{"formula": "hydroxylated m-HfO2(-111) surface (OH coverage: 2.3 nm⁻² terminal, 2.3 nm⁻² bridging)", "case": "band of the antisymmetric Hf-O stretch of O bonded to three Hf (mixed with the antisymmetric Hf-O stretch of O bonded to two Hf; skeletal bend at Hf bonded to seven O; one mode per cell) at the reacting site before the step (O)2HfCl2* + H2O → (O)2HfCl(OH)* + HCl (earlier: HfCl4 binds at O-H and loses Cl as HCl, then the grafted group loses Cl as HCl to another O-H), 1.3 nm² surface cell", "xc": "DFT (PBEsol)", "remark": "such values missed their lab check in r2SCAN+rVV10; less sure, as it couples to atoms that were held", "harmonic wavenumber [cm-1]": 608}
{"formula": "electron-induced ion-pair dissociation of gaseous Ru(C4H6)(CO)2 into CO⁺ and Ru(C4H6)(CO)⁻", "case": "ligand: butadiene", "xc": "ωB97M-V//ωB97X-D3(BJ)", "remark": "not checked against measurements", "E_th (thermochemical, 0 K) [eV]": 15.12}